formula	space group	case	method	density of states within about 0.2 eV of the Fermi level [states/eV per atom]
YRh2Zn2 (101) surface	P4/mbm	11.2-Å-thick slab	DFT (LDA)	0.413